Within HSE06 on r²SCAN geometries, a Zn atom (bonded to 5 O; 2.71 Å from the defect) at interstitial H (charge +1; as a hydroxyl; nearest metals Ga at 2.4 Å, Zn at 2.4 Å, Zn at 2.5 Å, Ga at 2.6 Å and Zn at 2.7 Å) in gallium zinc oxide (amorphous, 1 Ga per 5 Zn) (remark: such values missed their lab check; a learned potential made the glass) is found to have a zinc-67 quadrupolar coupling C_Q of -11.5 MHz.